Computed values

the reaction N2H4* → NH2NH* + H* on Mo(321) precovered with 7.2 Cl per nm², 1.11 nm² cell; optB88-vdW//rev-vdW-DF2 (remark: the same calculation in rev-vdW-DF2 missed its lab check on clean surfaces' barriers; any barrier to entering the layer is left out); saddle-point energy with respect to the gaseous reactant: -1.04 eV
the reaction HCOOH* → COOH* + H* on Ru(0001) precovered with 2.9 PF3 per nm², 1.02 nm² cell; RPBE//rev-vdW-DF2 (remark: any barrier to entering the layer is left out); saddle-point energy with respect to the gaseous reactant: 0.52 eV